Calculated properties

underdense amorphous InGaZnO4 of density 4.75 g/cm³, O atom (bonded to 2 In and 1 Zn at 2.06 to 2.09 Å), quenched structure 4, no defects
functional: HSE06 on r²SCAN geometries
remark: such values missed their lab check; a learned potential made the glass
quadrupole coupling C_Q of ¹⁷O: 6.60 MHz

amorphous In-Ga-Zn oxide (In:Ga:Zn = 1:4:1), H that isn't a hydroxyl's at an O vacancy holding one H (charge 0; with one electron trapped on metals)
functional: LAK on r²SCAN geometries
remark: not checked against measurements; a learned potential made the glass; such forms are almost never the stable ones; some sites may ionize in a larger cell; some sites aren't minima in HSE06
isotropic ¹H hyperfine coupling (mean over 8 sites): 62 MHz
isotropic ¹H hyperfine coupling (lowest of 8 sites): 1 MHz
isotropic ¹H hyperfine coupling (highest of 8 sites): 280 MHz
scatter (1σ) of the isotropic ¹H hyperfine coupling (over 8 sites): 97 MHz

bare Si(100) slab with p(2×2) dimer buckling, Pt atom (bonded to 4 C, and to Si of the surface) of intact adsorbed Pt(MeCp)Me3, adsorbed at a surface density of 0.85 × 10¹⁴ per cm²
functional: PBEsol ΔSCF on r²SCAN+rVV10 geometries
remark: its lab check passed, but had no case like this; partly dissociated, with a bond stretched by over 18%; its calibration, in a metal, may not carry over; at best metastable, as a reacted form is lower; less sure, as electrons probably drifted into a level that the hole pulls down; less sure for a transition metal in a compound
core-level Pt 4f7/2 binding energy (from the vacuum level of the adsorbate-free surface, calibrated to one measured line): 78.15 eV

wurtzite AlN with La on 8.33% of the cation sites, (0001) film at -3% biaxial strain, one quasi-random Al44La4N48 cell
functional: r²SCAN+rVV10
density: 3.923 g/cm³
effective polar phonon frequency (perpendicular to c): 624 cm-1
effective polar phonon frequency (along c): 563 cm-1

bare copper(111), inhibitor layer of benzoic acid (bound by PhCOOH → C7H5O2* + ½ H2), supercell area of 1.48 nm²
functional: r²SCAN+rVV10
remark: this method missed its lab check on layers' densities and losses
reaction energy per added molecule (from 0 to 0.7 per nm²): -0.91 eV
reaction energy per added molecule (from 0.7 to 1.3 per nm²): -1.12 eV
reaction energy per added molecule (from 1.3 to 2 per nm²): -1.14 eV
reaction energy per added molecule (from 2 to 2.7 per nm²): -1.20 eV
reaction energy per added molecule (from 2.7 to 3.4 per nm²): -1.29 eV
reaction energy per added molecule (from 3.4 to 4 per nm²): -1.42 eV

SiO2 on Si(001) under 1.5% biaxial tension, O atom (bonded to 2 Si at 1.63 to 1.64 Å with an angle of 133°; 2.5 Å from the defect's centre; 2.8 Å into the amorphous SiO2 from the interface) at an O vacancy (charge 0; 2.6 Å into the amorphous SiO2 from the interface) in a stack
functional: PBEsol ΔSCF on HSE06 geometries
remark: atoms' shifts narrowly missed their lab check; one small model of the interface
core-level O 1s binding-energy shift (relative to the same atom without the defect): -0.32 eV
initial-state part of the O 1s shift (relative to the same atom without the defect): -0.07 eV
final-state (screening) part of the O 1s shift (relative to the same atom without the defect): -0.25 eV

quartz (silica) (#154), F–Mg complex (F_O–Mg_Si), charge 0, spin 1/2, about C1 symmetry, nucleus: O with 2 Si at 1.60 to 1.63 Å, 2.54 Å from the atom with the most spin
functional: PBEsol on HSE06 geometries
remark: HSE06, which gave the structure, may spread the hole too far
isotropic ¹⁷O hyperfine coupling a: -0.35 MHz
axial ¹⁷O hyperfine coupling b (A∥ = a + 2b): -9.54 MHz
quadrupole coupling eQVzz/h of ¹⁷O: -4.85 MHz
net spin on the atom (in its Voronoi cell): 0.056 electrons

a free-standing (001) film of 6 cation layers cut from monoclinic (P21/c) HfO2, with 1 × (O replaced by 2 Cl) on each face per 26 Å² cell
functional: r²SCAN+rVV10
remark: not checked against measurements
mean cation Bader charge in cation layer 1 (counted from the surface, mean of both faces): 2.57 e
mean cation Bader charge in cation layer 2 (counted from the surface, mean of both faces): 2.65 e
mean cation Bader charge in cation layer 3 (counted from the surface, mean of both faces): 2.66 e

the reaction MoO2Cl2* + SiI3* → MoO2Cl* + SiClI3* on Si-terminated Mo3Si(110)
functional: r²SCAN+rVV10//rev-vdW-DF2
remark: the same calculation in rev-vdW-DF2 missed its lab check; close to its periodic image, so may depend on the cell's size; further bonds break past the saddle
activation barrier from the separately adsorbed reactants: 0.91 eV

CHNH* → CH* + NH* on Hf/N-terminated HfN(100)
functional: harmonic transition-state theory on optB88-vdW//rev-vdW-DF2
remark: the same calculation in rev-vdW-DF2 missed its lab check on barriers; the program warned about an electronic state; a much lower path may exist
log10 of the forward rate constant in s⁻¹ (200 °C): -9.0
log10 of the forward rate constant in s⁻¹ (300 °C): -5.2
log10 of the forward rate constant in s⁻¹ (400 °C): -2.4
log10 of the backward rate constant in s⁻¹ (300 °C, per site at unit coverages): 2.5

ruthenium (#194), hydrogen atoms inserted at random interstitial positions, c = 12.0/100 per lattice site
functional: r²SCAN on PBEsol geometries
density of states at the Fermi level: 0.73 states/(eV atom)

(benzene)(1,3-cyclohexadiene)ruthenium adsorbed on β-Si3N4(0001) with 6.0 NH2 and 6.0 NH per nm², molecular adsorption, coverage 0.67 nm⁻²
functional: r²SCAN+rVV10
deformation energy of the surface: 0.02 eV
deformation energy of the adsorbate: 0.02 eV
interaction energy of the deformed adsorbate and surface: -0.72 eV
nonlocal dispersion term of the adsorption energy: -0.48 eV

nickel monosilicide (#62), Mn atom occupying a Ni lattice site
functional: RPBE + defect scattering theory
remark: not checked against measurements; the functionals differ widely
residual resistivity in the dilute limit (averaged over directions): 13.5 μΩ cm per at.%

Cl:Si0.5Ge0.5(100)-2×1 with one terminal Cl on each of the two atoms of every dimer, recoil ejection of GeCl from the surface, kick 25° from the outward normal at a random open azimuth to the group GeCl as a whole, which has 2 Ge-Ge and 1 Ge-Si bonds to the surface and whose Ge lies 2.05 Å below the highest atom, 1.22 nm² cell at 0 K
functional: r²SCAN molecular dynamics
remark: not checked against measurements
outward kinetic energy left to the GeCl once it has escaped (estimated after a recoil of 7.157 eV): 0.35 eV
outward kinetic energy left to the GeCl once it has escaped (estimated after a recoil of 8.161 eV): 1.34 eV

khatyrkite (copper dialuminide), at the r2SCAN equilibrium geometry
functional: DFT (PBEsol)
mean Fermi velocity: 11.7 ×10⁵ m/s

isolated neutral B–Mn diatomic system, lowest electronic state found, relative to the separated-atom limit
functional: scalar-relativistic PBE0
remark: not checked against measurements
interaction energy (0.8 Å apart): 51.44 eV
interaction energy (0.9 Å apart): 29.59 eV
interaction energy (1 Å apart): 16.67 eV
interaction energy (1.1 Å apart): 9.206 eV
interaction energy (1.2 Å apart): 4.819 eV
interaction energy (1.3 Å apart): 2.231 eV

hexagonal lanthanum oxide, S atom occupying an O lattice site, substitutional site 1a, first coordination shell 6 × La and 6 × O, average site-to-neighbour distance 2.94 Å
functional: r2SCAN meta-GGA
Bader charge of the S atom (defect charge 0): -1.31 e

Si dangling bond (backed by two Si and one Ge) with added F near the interface of SiO2 on Si0.75Ge0.25(110) strained to Si, in the Si0.75Ge0.25, 0.9 Å away from interface 2
functional: HISS
remark: one site in one model; shallow levels aren't counted; a lower structure may be missing
stable charge across the gap of Si0.75Ge0.25: 0.00 e

polar orthorhombic (Pca21) HfO2 with Gd on 6.25% of the cation sites and compensating vacancies on 1.56% of the O sites, (001) film at 0% biaxial strain, one quasi-random Hf30Gd2O63 cell, single domain, axis 1 the long one and 3 along the polarization as counted from fluorite
functional: r²SCAN+rVV10
remark: not checked against measurements
elastic constant C44: 92 GPa
elastic constant C55: 86 GPa
elastic constant C66: 124 GPa

one silver atom incorporated at the ruthenium lattice site 2.2 Å below the ruthenium/silicon-terminated (110) surface of RuSi with the CsCl-type structure
functional: RPBE on rescaled rev-vdW-DF2 geometries
remark: the same calculation in rev-vdW-DF2 missed its lab check on pure metals
substitution energy (Ag taken from solid Ag, Ru returned to solid Ru): 2.56 eV

dissociation of AlCl(SH) into Al(SH) and Cl in the gas phase
functional: PBE0-D3(BJ)//ωB97X-D3(BJ)
remark: not checked against measurements
bond dissociation energy at 0 K: 3.42 eV

C54 titanium disilicide, Li atom occupying a Ti lattice site
functional: RPBE
remark: not checked against measurements
lowest principal value of the elastic dipole (positive if it expands the crystal): -1.9 eV
middle principal value of the elastic dipole (positive if it expands the crystal): 0.9 eV
highest principal value of the elastic dipole (positive if it expands the crystal): 3.7 eV

LaRu2Ge2 (#139), at the r2SCAN equilibrium geometry
functional: PBEsol + Boltzmann transport with a constant mean free path
remark: not checked against measurements
transverse orbital magnetoresistance Δρ/ρ (averaged over three axes, with field times mean free path at 100 T nm): 0.54 %
transverse orbital magnetoresistance Δρ/ρ (averaged over three axes, with field times mean free path at 1000 T nm): 20 %
longitudinal orbital magnetoresistance Δρ/ρ (averaged over three axes, with field times mean free path at 100 T nm): 0.18 %
longitudinal orbital magnetoresistance Δρ/ρ (averaged over three axes, with field times mean free path at 1000 T nm): 3.3 %

dissociation step *CHC → *CH + *C on the (111) facet of Rh
functional: rev-vdW-DF2
remark: this method missed its lab check
activation barrier from the adsorbed reactant: 0.87 eV